Relaxed structures from a DFT study of these cases:
- a 2-atom Nb cluster on α-cristobalite SiO2(101) with 2.4 OSiMe3 and 2.4 OH per nm²
- a single Nb adatom on α-cristobalite SiO2(101) with 2.4 OSiMe3 and 2.4 OH per nm²
- a 3-atom Nb cluster on α-cristobalite SiO2(101) with 2.4 OSiMe3 and 2.4 OH per nm²
- a 4-atom Nb cluster on α-cristobalite SiO2(101) with 2.4 OSiMe3 and 2.4 OH per nm²
- a 5-atom Nb cluster on α-cristobalite SiO2(101) with 2.4 OSiMe3 and 2.4 OH per nm²
- a 6-atom Nb cluster on α-cristobalite SiO2(101) with 2.4 OSiMe3 and 2.4 OH per nm²

They can include metastable forms and reference structures, such as a clean host or a free molecule. Learned potentials proposed many of the starting structures, and made any amorphous part.

A slab (C12H48Nb3O64Si36, net moment 1 μB), relaxed in r2SCAN+rVV10 with the first 40 atoms held:
163
Lattice="12.8567 0 0 -2.0524 12.6918 0 0 0 30.6" pbc="T T F"
H 7.08 2.814 2
H 3.353 5.987 2
H -0.375 9.16 2
H 8.755 12.333 2
H 1.73 0.184 2.474
H 10.859 3.357 2.474
H 7.132 6.53 2.474
H 3.405 9.703 2.474
O 5.86 1.102 3.332
O 2.133 4.275 3.332
O 11.262 7.448 3.332
O 7.535 10.621 3.332
Si 6.589 2.542 3.355
Si 2.862 5.715 3.355
Si -0.866 8.888 3.355
Si 8.264 12.061 3.355
Si 2.254 0.294 3.843
O 9.266 0.518 3.774
Si 11.383 3.467 3.843
O 5.539 3.691 3.774
Si 7.656 6.64 3.843
O 1.812 6.864 3.774
Si 3.929 9.813 3.843
O 10.942 10.037 3.774
O 0 2.816 3.898
O 9.129 5.989 3.898
O 5.402 9.162 3.898
O 1.675 12.335 3.898
Si 5.232 0.017 4.345
O 2.383 1.84 4.29
Si 1.505 3.19 4.345
O 11.512 5.013 4.29
Si 10.634 6.363 4.345
O 7.785 8.186 4.29
Si 6.907 9.536 4.345
O 4.058 11.358 4.29
O 7.806 2.577 4.414
O 4.078 5.75 4.414
O 0.351 8.923 4.414
O 9.48 12.096 4.414
Si 9.103 1.721 4.832
Si 1.646 8.067 4.831
Si 10.776 11.233 4.844
O 10.41 2.672 4.868
Si 5.376 4.889 4.853
O 6.68 5.845 4.866
O 2.956 9.011 4.864
O -0.78 12.195 4.868
O 5.314 0.699 5.811
O 10.675 6.97 5.846
O 1.528 3.808 5.855
O 6.92 10.151 5.85
O 8.9 1.088 6.298
O 5.195 4.29 6.342
O 1.415 7.439 6.293
O 10.561 10.608 6.316
O 2.157 11.435 7.039
Si 4.84 0.209 7.276
O 0.352 2.036 7.328
O 9.635 5.072 7.307
O 5.92 8.201 7.278
Si 6.507 9.702 7.347
Si 1.121 3.462 7.385
Si 10.266 6.558 7.354
O -0.023 10.043 7.502
O 3.657 6.891 7.567
O 11.08 0.513 7.721
Si 2.19 7.55 7.699
Si -1.5 10.641 7.729
Si 9.581 1.123 7.752
O 7.376 3.754 7.761
Si 5.86 4.311 7.818
O 3.732 1.225 7.863
O 9.142 7.588 7.899
O 0.105 4.547 8.012
O 5.382 10.677 7.981
Si 1.449 10.432 8.106
O -1.418 12.238 8.138
Si 12.554 0.893 8.231
Si 5.09 7.203 8.248
O 2.356 9.085 8.169
O 6.094 0.209 8.296
O 9.671 2.631 8.318
Si 8.877 4.042 8.292
O 11.536 6.671 8.339
O 7.791 9.785 8.33
O 2.406 3.399 8.357
O 5.893 5.817 8.413
O 8.704 0.199 8.725
O 10.401 9.775 8.737
O 5 3.363 8.801
O 1.333 6.742 8.79
Si 9.025 8.887 8.838
Si 3.64 2.486 8.879
Si -0.032 5.887 8.916
Si 5.282 12.038 8.855
O 1.417 11.197 9.51
O 4.915 7.839 9.734
O -0.208 1.335 9.798
O 8.911 4.723 9.761
H 4.533 8.722 9.792
H -0.217 8.828 10.26
Nb -0.434 12.117 10.265
O 3.404 1.995 10.38
O 8.893 8.542 10.395
O 5.114 11.726 10.43
H 12.345 0.659 10.46
H 8.646 4.193 10.516
O -0.202 5.619 10.497
H 8.495 1.985 10.637
H 6.73 2.015 10.8
H 2.987 5.646 10.787
Nb -1.486 10.146 10.914
H 8.011 11.896 11.006
H 2.336 4.038 11.109
H 1.767 7.934 11.226
C 7.662 1.74 11.301
Nb 0.915 9.97 11.294
H 10.711 12.006 11.298
C 2.426 5.046 11.509
H 6.404 9.654 11.622
H 2.259 11.988 11.602
Si 5.735 12.604 11.71
Si 0.772 5.824 11.818
H 7.811 5.852 11.822
Si 3.209 1.412 11.935
H 0.847 2.255 11.876
H 5.959 7.977 11.9
C 7.542 12.204 11.945
C 1.233 12.253 11.928
H 9.562 6.04 12.005
Si 8.412 8.232 11.953
C 1.214 7.638 12.148
H 7.756 2.346 12.207
C 6.649 8.764 12.204
H 10.143 0.386 12.307
C 8.592 6.422 12.327
H 0.268 8.21 12.347
H 3.013 4.997 12.429
C 1.575 1.995 12.646
H 5.544 1.848 12.742
H 7.69 11.403 12.671
H 4.545 3.298 12.814
H 9.625 10.261 12.831
C 4.546 2.216 12.966
H 1.908 7.688 12.991
H 1.095 11.98 12.985
H -0.494 4.134 13.095
H 10.58 8.776 13.062
C 9.562 9.19 13.07
C 4.797 12.1 13.233
H 3.73 12.313 13.183
H 1.137 1.198 13.252
H 1.722 2.872 13.281
C -0.184 5.166 13.265
H 6.474 8.991 13.259
H 11.774 5.768 13.421
H 8.49 6.258 13.403
H 4.919 11.025 13.389
H 4.352 2.025 14.026
H 9.216 9.138 14.107
H 5.204 12.611 14.111
H 0.403 5.196 14.186

A slab (C12H48Nb3O64Si36, net moment 1 μB), relaxed in r2SCAN+rVV10 with the first 40 atoms held:
163
Lattice="12.8567 0 0 -2.0524 12.6918 0 0 0 30.6" pbc="T T F"
H 7.08 2.814 2
H 3.353 5.987 2
H -0.375 9.16 2
H 8.755 12.333 2
H 1.73 0.184 2.474
H 10.859 3.357 2.474
H 7.132 6.53 2.474
H 3.405 9.703 2.474
O 5.86 1.102 3.332
O 2.133 4.275 3.332
O 11.262 7.448 3.332
O 7.535 10.621 3.332
Si 6.589 2.542 3.355
Si 2.862 5.715 3.355
Si -0.866 8.888 3.355
Si 8.264 12.061 3.355
Si 2.254 0.294 3.843
O 9.266 0.518 3.774
Si 11.383 3.467 3.843
O 5.539 3.691 3.774
Si 7.656 6.64 3.843
O 1.812 6.864 3.774
Si 3.929 9.813 3.843
O 10.942 10.037 3.774
O 0 2.816 3.898
O 9.129 5.989 3.898
O 5.402 9.162 3.898
O 1.675 12.335 3.898
Si 5.232 0.017 4.345
O 2.383 1.84 4.29
Si 1.505 3.19 4.345
O 11.512 5.013 4.29
Si 10.634 6.363 4.345
O 7.785 8.186 4.29
Si 6.907 9.536 4.345
O 4.058 11.358 4.29
O 7.806 2.577 4.414
O 4.078 5.75 4.414
O 0.351 8.923 4.414
O 9.48 12.096 4.414
Si 9.105 1.721 4.835
Si 5.37 4.893 4.844
Si 1.645 8.072 4.835
O 10.405 2.677 4.867
O 6.681 5.839 4.865
O 2.958 9.014 4.865
Si 10.776 11.237 4.852
O -0.771 12.184 4.864
O 5.329 0.66 5.83
O 10.701 7.01 5.825
O 7.001 10.16 5.838
O 1.519 3.688 5.889
O 8.912 1.106 6.317
O 5.101 4.335 6.334
O 1.39 7.519 6.326
O 10.561 10.63 6.333
O 5.986 8.184 7.201
O 2.179 11.46 7.218
Si 4.922 0.22 7.327
O 9.795 5.032 7.258
Si 10.353 6.551 7.329
Si 6.599 9.669 7.317
Si 1.249 3.373 7.465
O 7.392 3.984 7.479
O 3.655 7.041 7.519
O 11.19 0.83 7.715
Si 9.645 1.206 7.747
O 0.718 1.878 7.732
Si 2.165 7.609 7.734
O -0.087 10.174 7.713
Si 5.862 4.392 7.755
Si -1.624 10.687 7.801
O 3.849 1.242 7.948
O 9.184 7.495 7.931
O 5.46 10.665 7.897
O 0.213 4.512 7.973
Si 8.816 4.154 8.198
Si 5.092 7.279 8.205
O 6.232 0.212 8.296
O 2.634 3.561 8.304
O 11.639 6.661 8.287
O 2.245 9.115 8.329
O 7.846 9.714 8.341
Si 1.399 10.492 8.257
O 9.446 2.683 8.38
O 5.828 5.866 8.424
O -1.661 12.143 8.482
O 8.876 0.123 8.719
Si 12.5 1.094 8.745
O 5.197 3.348 8.782
O 1.381 6.716 8.805
O 10.433 9.662 8.79
Si 5.404 11.993 8.806
Si 3.777 2.569 8.869
Si 0.036 5.823 8.886
Si 9.067 8.799 8.893
H 11.132 3.028 9.132
O 11.924 2.63 9.52
O 8.721 4.767 9.693
O 4.951 7.971 9.664
H 4.515 8.827 9.716
H 8.522 5.704 9.792
O 1.411 11.132 9.754
H 0.998 11.996 9.875
O 3.531 2.1 10.388
O 8.796 8.277 10.382
H 0.074 8.689 10.379
O 5.301 11.553 10.353
O -0.194 5.576 10.463
Nb 10.608 12.034 10.704
Nb 8.183 12.363 10.683
H 6.254 1.633 11.036
H 11.316 8.326 10.986
H 8.017 1.788 11.118
H 4.301 5.027 11.157
H 2.52 7.073 11.165
C -0.482 8.322 11.245
Nb 11.704 1.467 11.305
H 1.173 3.797 11.334
C 7.135 1.39 11.637
H 6.24 9.3 11.647
H 5.588 3.952 11.697
Si 0.135 6.627 11.722
H 5.933 7.587 11.849
Si 3.411 2.816 11.885
C 4.568 4.28 11.91
Si 5.254 12.244 11.874
H 7.827 5.604 11.977
H 9.573 5.842 12.03
Si 8.359 8.034 11.969
C 1.619 3.221 12.147
C 1.962 6.772 12.053
H -0.319 9.035 12.059
H 1.106 2.244 12.199
C 6.551 8.413 12.201
H 2.92 11.514 12.166
H 2.393 5.846 12.43
C 8.619 6.236 12.384
H 7.061 1.925 12.587
H 9.413 10.149 12.711
C 3.848 11.387 12.728
H 7.83 12.419 12.684
H 2.114 7.541 12.818
H 4.063 10.315 12.774
H 4.568 4.777 12.883
C 6.827 11.888 12.853
H 11.803 4.91 13.046
H 6.994 10.83 13.049
H 3.261 0.661 13.062
H 1.432 3.738 13.091
H 10.434 8.763 13.139
C 9.402 9.108 13.073
H 4.915 1.282 13.162
C 3.865 1.565 13.182
C -0.718 5.933 13.236
H 6.337 8.572 13.262
H 8.597 6.12 13.472
H 11.265 6.515 13.531
H 3.687 11.741 13.747
H 6.599 12.345 13.827
H -0.035 5.907 14.087
H 8.989 9.114 14.087
H 3.646 1.973 14.173

A slab (C12H48Nb3O64Si36, net moment 1 μB), relaxed in PBEsol with the first 40 atoms held:
163
Lattice="12.8567 0 0 -2.0524 12.6918 0 0 0 30.6" pbc="T T F"
H 7.08 2.814 2
H 3.353 5.987 2
H -0.375 9.16 2
H 8.755 12.333 2
H 1.73 0.184 2.474
H 10.859 3.357 2.474
H 7.132 6.53 2.474
H 3.405 9.703 2.474
O 5.86 1.102 3.332
O 2.133 4.275 3.332
O 11.262 7.448 3.332
O 7.535 10.621 3.332
Si 6.589 2.542 3.355
Si 2.862 5.715 3.355
Si -0.866 8.888 3.355
Si 8.264 12.061 3.355
Si 2.254 0.294 3.843
O 9.266 0.518 3.774
Si 11.383 3.467 3.843
O 5.539 3.691 3.774
Si 7.656 6.64 3.843
O 1.812 6.864 3.774
Si 3.929 9.813 3.843
O 10.942 10.037 3.774
O 0 2.816 3.898
O 9.129 5.989 3.898
O 5.402 9.162 3.898
O 1.675 12.335 3.898
Si 5.232 0.017 4.345
O 2.383 1.84 4.29
Si 1.505 3.19 4.345
O 11.512 5.013 4.29
Si 10.634 6.363 4.345
O 7.785 8.186 4.29
Si 6.907 9.536 4.345
O 4.058 11.358 4.29
O 7.806 2.577 4.414
O 4.078 5.75 4.414
O 0.351 8.923 4.414
O 9.48 12.096 4.414
Si 9.107 1.722 4.846
Si 1.646 8.07 4.849
O 10.412 2.677 4.883
Si 5.372 4.891 4.858
O 6.687 5.84 4.88
O 2.964 9.013 4.881
Si 10.779 11.236 4.866
O -0.765 12.186 4.881
O 5.34 0.658 5.841
O 10.725 7.005 5.835
O 1.51 3.669 5.906
O 6.995 10.15 5.855
O 8.899 1.124 6.342
O 1.372 7.529 6.348
O 5.1 4.337 6.357
O 10.554 10.645 6.36
O 5.999 8.166 7.244
O 2.205 11.449 7.241
Si 4.944 0.218 7.348
O 9.826 5.01 7.269
Si 10.378 6.537 7.343
Si 6.611 9.657 7.349
Si 1.263 3.37 7.497
O 7.399 4.017 7.506
O 3.649 7.056 7.519
O 11.201 0.873 7.705
O -0.084 10.212 7.733
Si 9.646 1.225 7.772
O 0.737 1.876 7.812
Si 5.857 4.398 7.79
Si 2.155 7.619 7.762
Si -1.634 10.695 7.839
O 9.188 7.474 7.931
O 3.859 1.233 7.975
O 0.227 4.512 8.011
O 5.469 10.649 7.954
Si 8.822 4.186 8.241
Si 5.073 7.284 8.25
O 6.258 0.217 8.325
O 2.666 3.573 8.316
O 11.65 6.659 8.331
Si 1.403 10.511 8.3
O 9.43 2.694 8.447
O 2.239 9.122 8.381
O 7.867 9.706 8.373
O 5.796 5.861 8.489
O -1.708 12.141 8.563
O 8.906 0.115 8.749
Si 12.472 1.118 8.798
O 5.222 3.331 8.826
O 10.459 9.631 8.825
Si 3.789 2.562 8.907
Si 0.049 5.818 8.942
O 1.395 6.721 8.855
Si 9.084 8.769 8.919
Si 5.421 11.988 8.858
H 11.006 2.961 9.175
O 11.863 2.654 9.552
O 8.739 4.825 9.73
O 4.904 7.972 9.715
H 4.472 8.843 9.738
H 8.626 5.79 9.807
O 1.418 11.149 9.802
H 0.986 12.017 9.918
O 3.522 2.082 10.423
O 8.827 8.194 10.399
O 5.325 11.578 10.42
O -0.172 5.56 10.527
H 0.291 8.721 10.57
Nb 10.538 12.053 10.737
Nb 8.112 12.379 10.697
H 11.472 8.356 11.05
H 6.377 1.627 11.222
H 2.617 6.893 11.227
Nb 11.646 1.488 11.314
H 8.143 1.835 11.428
C -0.336 8.314 11.379
H 1.165 3.751 11.484
H 4.383 4.887 11.48
H 6.344 9.389 11.673
Si 0.211 6.582 11.808
H 5.95 7.672 11.831
C 7.237 1.368 11.861
Si 3.374 2.655 11.986
H 7.818 5.608 12.046
Si 8.393 8.032 12.011
Si 5.421 12.218 11.98
H 5.599 3.732 12.072
C 2.046 6.626 12.129
H 1.04 2.097 12.182
C 1.581 3.074 12.247
C 4.562 4.078 12.206
H 9.578 5.82 12.181
C 6.598 8.469 12.221
H -0.213 8.983 12.249
H 3.131 11.36 12.383
H 2.422 5.667 12.511
C 8.607 6.241 12.483
H 9.467 10.173 12.624
H 8.196 12.141 12.638
H 7.079 1.819 12.856
H 2.249 7.394 12.896
C 4.098 11.289 12.905
C 7.063 11.851 12.855
H 3.112 0.402 12.967
C 9.474 9.139 13.045
H 4.378 10.224 12.958
H 4.818 0.926 13.076
H 10.516 8.791 13.089
C 3.775 1.263 13.154
H 1.387 3.493 13.247
H 4.476 4.509 13.217
H 11.996 4.822 13.182
H 7.101 10.803 13.195
C -0.661 5.898 13.316
H 6.366 8.618 13.289
H 11.237 6.395 13.522
H 8.53 6.154 13.581
H 6.932 12.47 13.766
H 3.968 11.66 13.934
H 9.09 9.196 14.078
H 3.601 1.593 14.192
H -0.025 6.012 14.209

A slab (C12H48Nb3O64Si36, net moment 1 μB), relaxed in rev-vdW-DF2 with the first 40 atoms held:
163
Lattice="12.8567 0 0 -2.0524 12.6918 0 0 0 30.6" pbc="T T F"
H 7.08 2.814 2
H 3.353 5.987 2
H -0.375 9.16 2
H 8.755 12.333 2
H 1.73 0.184 2.474
H 10.859 3.357 2.474
H 7.132 6.53 2.474
H 3.405 9.703 2.474
O 5.86 1.102 3.332
O 2.133 4.275 3.332
O 11.262 7.448 3.332
O 7.535 10.621 3.332
Si 6.589 2.542 3.355
Si 2.862 5.715 3.355
Si -0.866 8.888 3.355
Si 8.264 12.061 3.355
Si 2.254 0.294 3.843
O 9.266 0.518 3.774
Si 11.383 3.467 3.843
O 5.539 3.691 3.774
Si 7.656 6.64 3.843
O 1.812 6.864 3.774
Si 3.929 9.813 3.843
O 10.942 10.037 3.774
O 0 2.816 3.898
O 9.129 5.989 3.898
O 5.402 9.162 3.898
O 1.675 12.335 3.898
Si 5.232 0.017 4.345
O 2.383 1.84 4.29
Si 1.505 3.19 4.345
O 11.512 5.013 4.29
Si 10.634 6.363 4.345
O 7.785 8.186 4.29
Si 6.907 9.536 4.345
O 4.058 11.358 4.29
O 7.806 2.577 4.414
O 4.078 5.75 4.414
O 0.351 8.923 4.414
O 9.48 12.096 4.414
Si 9.107 1.718 4.854
O 10.414 2.677 4.894
Si 5.37 4.89 4.863
O 6.689 5.839 4.891
Si 1.645 8.068 4.852
O 2.966 9.014 4.891
Si 10.777 11.233 4.874
O -0.763 12.185 4.891
O 5.327 0.669 5.841
O 10.711 7.023 5.833
O 7.012 10.166 5.848
O 1.506 3.691 5.906
O 8.904 1.098 6.346
O 1.373 7.506 6.346
O 5.084 4.325 6.359
O 10.549 10.621 6.364
O 5.961 8.183 7.202
O 2.145 11.466 7.229
Si 4.896 0.235 7.344
O 9.785 5.026 7.25
Si 10.334 6.558 7.338
Si 6.578 9.676 7.331
Si 1.228 3.385 7.495
O 7.387 3.939 7.496
O 3.646 6.99 7.544
O 11.191 0.802 7.766
Si 9.641 1.198 7.787
O 0.711 1.877 7.779
Si 5.859 4.381 7.787
Si 2.16 7.595 7.76
O -0.095 10.123 7.76
Si -1.636 10.664 7.847
O 9.133 7.495 7.919
O 5.42 10.683 7.884
O 3.809 1.265 7.956
O 0.169 4.52 8.01
Si 8.813 4.156 8.222
Si 5.087 7.271 8.232
O 6.197 0.235 8.344
O 11.6 6.683 8.34
Si 1.398 10.482 8.292
O 9.467 2.686 8.432
O 2.613 3.599 8.352
O 2.28 9.114 8.351
O 7.804 9.722 8.399
O 5.861 5.866 8.458
O -1.646 12.122 8.552
O 8.855 0.125 8.775
Si 12.5 1.089 8.815
O 5.186 3.353 8.84
O 10.406 9.642 8.844
Si 5.369 11.99 8.839
Si 3.75 2.58 8.914
Si 0.004 5.835 8.941
O 1.361 6.728 8.855
Si 9.027 8.776 8.931
H 11.099 3.006 9.208
O 11.906 2.62 9.608
O 8.713 4.797 9.716
O 4.938 7.976 9.696
H 4.455 8.82 9.735
H 8.522 5.748 9.791
O 1.426 11.117 9.803
H 0.989 11.98 9.935
O 3.502 2.09 10.437
O 8.758 8.198 10.413
O 5.264 11.507 10.383
O -0.218 5.605 10.535
H 0.11 8.771 10.485
Nb 8.162 12.322 10.723
Nb 10.608 12.034 10.773
H 11.326 8.374 11.037
H 6.237 1.594 11.118
H 8.01 1.767 11.245
H 2.548 7.051 11.163
H 4.348 5.011 11.268
C -0.473 8.374 11.329
Nb 11.634 1.444 11.385
H 1.19 3.871 11.409
C 7.115 1.342 11.735
H 5.624 3.899 11.81
Si 0.152 6.671 11.793
H 6.174 9.178 11.753
H 5.919 7.438 11.895
Si 5.244 12.183 11.928
Si 3.398 2.799 11.956
C 4.597 4.24 12.013
Si 8.343 7.958 12.026
H 7.881 5.504 12.068
H 9.632 5.791 12.097
C 1.996 6.821 12.085
C 1.617 3.272 12.224
H -0.339 9.072 12.173
H 2.899 11.438 12.23
H 1.045 2.322 12.285
C 6.519 8.277 12.275
H 2.431 5.92 12.532
C 8.666 6.166 12.461
H 7.013 1.846 12.709
H 9.384 10.12 12.707
H 7.863 12.295 12.724
H 2.161 7.653 12.791
H 4.056 10.22 12.812
C 3.84 11.3 12.785
C 6.83 11.8 12.895
H 4.587 4.719 13.005
H 3.182 0.612 13.09
C 9.366 9.086 13.111
H 6.964 10.732 13.105
H 4.857 1.204 13.249
C 3.804 1.508 13.243
H 1.467 3.803 13.176
H 11.897 4.94 13.201
H 10.404 8.745 13.213
C -0.666 5.991 13.344
H 6.309 8.389 13.351
H 8.659 6.069 13.56
H 11.292 6.554 13.627
H 3.69 11.643 13.819
H 6.619 12.283 13.87
H 8.927 9.128 14.121
H 3.56 1.905 14.241
H 0.034 6.033 14.193

A slab (C12H48Nb3O64Si36, net moment 1 μB), relaxed in PBEsol with the first 40 atoms held:
163
Lattice="12.8567 0 0 -2.0524 12.6918 0 0 0 30.6" pbc="T T F"
H 7.08 2.814 2
H 3.353 5.987 2
H -0.375 9.16 2
H 8.755 12.333 2
H 1.73 0.184 2.474
H 10.859 3.357 2.474
H 7.132 6.53 2.474
H 3.405 9.703 2.474
O 5.86 1.102 3.332
O 2.133 4.275 3.332
O 11.262 7.448 3.332
O 7.535 10.621 3.332
Si 6.589 2.542 3.355
Si 2.862 5.715 3.355
Si -0.866 8.888 3.355
Si 8.264 12.061 3.355
Si 2.254 0.294 3.843
O 9.266 0.518 3.774
Si 11.383 3.467 3.843
O 5.539 3.691 3.774
Si 7.656 6.64 3.843
O 1.812 6.864 3.774
Si 3.929 9.813 3.843
O 10.942 10.037 3.774
O 0 2.816 3.898
O 9.129 5.989 3.898
O 5.402 9.162 3.898
O 1.675 12.335 3.898
Si 5.232 0.017 4.345
O 2.383 1.84 4.29
Si 1.505 3.19 4.345
O 11.512 5.013 4.29
Si 10.634 6.363 4.345
O 7.785 8.186 4.29
Si 6.907 9.536 4.345
O 4.058 11.358 4.29
O 7.806 2.577 4.414
O 4.078 5.75 4.414
O 0.351 8.923 4.414
O 9.48 12.096 4.414
Si 9.106 1.724 4.842
Si 1.652 8.064 4.847
O 10.418 2.673 4.884
Si 5.376 4.892 4.856
O 6.687 5.846 4.882
O 2.958 9.022 4.884
Si 10.783 11.233 4.876
O -0.767 12.192 4.879
O 1.56 3.818 5.847
O 10.674 7.035 5.827
O 5.269 0.593 5.87
O 6.926 10.12 5.871
O 8.871 1.147 6.335
O 5.158 4.286 6.341
O 1.434 7.413 6.309
O 10.605 10.675 6.394
O 0.485 1.885 7.249
O 9.447 5.181 7.157
Si 1.098 3.383 7.336
Si 10.184 6.618 7.314
Si 4.787 0.246 7.381
Si 6.492 9.806 7.408
O 2.09 11.459 7.412
O 5.747 8.38 7.465
O 11.066 0.629 7.717
Si 9.6 1.295 7.771
O 7.319 3.722 7.779
Si 5.836 4.389 7.812
O 3.619 6.879 7.766
Si 2.115 7.473 7.775
O 3.718 1.361 7.869
O -0.076 4.372 7.875
O 9.113 7.676 7.91
O -0.122 10.16 7.921
Si -1.624 10.736 7.902
O 5.504 10.986 7.932
Si 8.811 4.156 8.242
Si 12.54 0.96 8.319
O 9.746 2.829 8.279
O 6.003 5.918 8.319
O 11.445 6.586 8.328
O 2.149 8.983 8.34
O 6.038 0.363 8.43
O 2.317 3.49 8.398
Si 5.066 7.261 8.442
O 7.764 9.86 8.413
Si 1.388 10.425 8.474
O -1.599 12.248 8.498
O 8.678 0.514 8.846
Si -0.161 5.688 8.825
O 1.208 6.556 8.762
Si 3.597 2.616 8.893
O 4.924 3.548 8.854
Si 8.989 8.933 8.931
O 10.341 9.819 8.901
Si 5.313 12.257 8.897
O 8.863 4.783 9.745
H 4.027 10.012 9.746
O 12.459 1.679 9.784
H 12.246 2.63 9.798
H 8.245 5.512 9.928
O 4.968 7.693 9.976
O 1.461 10.945 9.993
O 3.392 2.117 10.403
O -0.366 5.226 10.367
O 8.719 8.421 10.437
O 5.213 12.073 10.559
H 8.28 2.623 10.734
H 0.397 8.344 10.736
H 10.496 0.812 11.013
H 2.422 6.142 10.955
Nb 3.243 11.072 10.965
H 8.12 11.764 10.993
H -1.309 8.096 11.148
Nb 3.496 8.577 11.079
H 6.612 2.218 11.195
H 6.575 6.336 11.216
C 9.973 0.003 11.547
C 7.669 2.111 11.491
C -0.28 7.902 11.49
Si 8.146 0.33 11.7
Si 0.093 6.091 11.73
H 6.017 9.337 11.679
H 1.184 12.177 11.824
H 0.789 1.343 11.946
H 8.058 5.593 11.947
C 1.939 5.894 11.922
Si 3.181 1.95 12.028
C 7.337 6.423 12.011
Si 8.135 8.1 11.951
H 0.976 3.089 12.162
H 2.242 4.864 12.161
H 4.866 0.203 12.289
H 7.808 2.652 12.442
H -0.114 8.458 12.429
C 3.761 0.223 12.459
C 1.381 2.112 12.465
H 4.207 4.189 12.493
C 6.842 9.368 12.456
H 7.288 10.369 12.54
H 8.38 12.601 12.546
H 2.337 6.553 12.716
H 5.306 2.866 12.929
C 4.251 3.183 12.939
Nb 4.262 9.768 12.927
H 10.934 5.312 12.954
H 6.8 6.319 12.968
H 10.297 7.486 13.032
H 3.023 8.398 13.012
H 10.013 9.239 13.12
C -0.84 5.339 13.159
C 9.525 8.253 13.182
H -0.51 4.305 13.346
C 5.495 12.438 13.379
H 6.477 9.025 13.453
H 4.401 12.505 13.514
H 1.538 12.647 13.514
H 1.24 2.002 13.553
H 5.826 11.408 13.638
H 3.934 3.268 13.992
H -0.678 5.919 14.082
H 8.014 0.379 14.157
H 9.127 8.133 14.204

A slab (C12H48Nb3O64Si36, net moment 1 μB), relaxed in rev-vdW-DF2 with the first 40 atoms held:
163
Lattice="12.8567 0 0 -2.0524 12.6918 0 0 0 30.6" pbc="T T F"
H 7.08 2.814 2
H 3.353 5.987 2
H -0.375 9.16 2
H 8.755 12.333 2
H 1.73 0.184 2.474
H 10.859 3.357 2.474
H 7.132 6.53 2.474
H 3.405 9.703 2.474
O 5.86 1.102 3.332
O 2.133 4.275 3.332
O 11.262 7.448 3.332
O 7.535 10.621 3.332
Si 6.589 2.542 3.355
Si 2.862 5.715 3.355
Si -0.866 8.888 3.355
Si 8.264 12.061 3.355
Si 2.254 0.294 3.843
O 9.266 0.518 3.774
Si 11.383 3.467 3.843
O 5.539 3.691 3.774
Si 7.656 6.64 3.843
O 1.812 6.864 3.774
Si 3.929 9.813 3.843
O 10.942 10.037 3.774
O 0 2.816 3.898
O 9.129 5.989 3.898
O 5.402 9.162 3.898
O 1.675 12.335 3.898
Si 5.232 0.017 4.345
O 2.383 1.84 4.29
Si 1.505 3.19 4.345
O 11.512 5.013 4.29
Si 10.634 6.363 4.345
O 7.785 8.186 4.29
Si 6.907 9.536 4.345
O 4.058 11.358 4.29
O 7.806 2.577 4.414
O 4.078 5.75 4.414
O 0.351 8.923 4.414
O 9.48 12.096 4.414
Si 9.107 1.723 4.851
O 10.421 2.672 4.892
Si 5.377 4.889 4.866
O 6.689 5.846 4.89
Si 1.649 8.058 4.859
O 2.957 9.022 4.895
Si 10.776 11.231 4.872
O -0.764 12.184 4.894
O 1.569 3.818 5.848
O 10.709 7.017 5.829
O 5.271 0.602 5.869
O 6.906 10.167 5.867
O 8.872 1.14 6.342
O 1.424 7.409 6.329
O 5.167 4.283 6.356
O 10.53 10.638 6.366
O 9.457 5.143 7.174
O 0.431 1.919 7.259
Si 1.065 3.415 7.338
Si 10.164 6.604 7.297
O 5.664 8.346 7.267
Si 4.744 0.288 7.373
Si 6.407 9.785 7.376
O 1.961 11.524 7.384
O 11.049 0.594 7.767
Si 9.571 1.25 7.801
O 3.685 1.425 7.82
Si 5.825 4.397 7.842
O -0.091 4.457 7.82
Si 2.073 7.492 7.817
O 9.058 7.687 7.773
O 7.31 3.731 7.851
O 3.563 6.859 7.851
O -0.221 10.033 7.856
Si -1.711 10.692 7.873
O 5.355 10.879 7.991
Si 12.543 0.936 8.328
O 9.704 2.778 8.349
Si 8.82 4.145 8.296
O 5.984 5.943 8.325
O 2.175 9.049 8.287
Si 1.281 10.402 8.332
O 5.974 0.328 8.443
O 2.265 3.522 8.428
O 11.378 6.615 8.374
Si 5.056 7.287 8.356
O 7.637 9.774 8.44
O -1.569 12.216 8.422
O 8.626 0.415 8.811
Si -0.207 5.715 8.846
O 1.129 6.647 8.829
Si 3.555 2.638 8.902
O 4.88 3.585 8.877
Si 8.907 8.862 8.891
O 10.223 9.826 8.889
Si 5.238 12.2 8.93
O 12.529 1.59 9.82
O 8.909 4.81 9.786
H 12.24 2.514 9.923
H 8.527 5.697 9.913
O 5.125 7.878 9.863
O 1.274 11.007 9.881
H 4.481 8.62 10.203
O 8.721 8.158 10.333
O 3.37 2.05 10.389
H 7.571 2.473 10.386
O -0.413 5.16 10.356
H -0.202 8.168 10.618
H 0.828 10.495 10.611
O 5.138 11.969 10.577
H 10.909 7.923 10.886
H 6.52 9.926 10.933
H 8.122 12.314 10.898
H 10.116 1.38 11.106
Nb 3.235 10.664 11.07
H 6.073 1.97 11.188
C 7.162 2.05 11.313
H 6.394 6.362 11.289
C -0.958 7.807 11.336
H 3.685 4.959 11.389
C 9.787 0.425 11.541
Si 7.92 0.392 11.713
H 0.825 3.357 11.661
Si -0.534 6.049 11.786
H 1.902 6.228 11.755
Si 8 8.186 11.861
C 6.905 9.677 11.927
Si 3.168 2.572 11.968
H 5.123 4.095 11.955
H 7.366 2.773 12.12
C 4.045 4.223 12.126
C 7.118 6.554 12.093
Nb 3.06 8.312 12.089
H 0.887 1.659 12.176
H 7.817 5.706 12.158
H -0.879 8.457 12.22
C 1.339 2.651 12.327
H 7.479 10.534 12.305
H 10.118 5.068 12.354
H 10.264 0.324 12.529
C 1.163 6.159 12.584
H 6.026 9.526 12.578
H 3.825 0.285 12.708
C 11.104 5.108 12.841
H 11.458 4.073 12.965
H 6.556 6.586 13.042
C 3.948 1.312 13.106
H 3.913 4.657 13.13
H 9.872 9.297 13.087
H 1.463 5.316 13.217
H 1.186 7.09 13.194
C 9.266 8.389 13.224
Nb 2.594 10.201 13.246
H 5.021 1.493 13.255
H 9.94 7.535 13.349
H 1.159 2.957 13.37
C 5.425 12.57 13.452
H 4.34 12.485 13.617
H 5.885 11.617 13.739
H 10.989 5.548 13.842
H 7.866 0.664 14.126
H 3.466 1.336 14.096
H 8.702 8.509 14.165
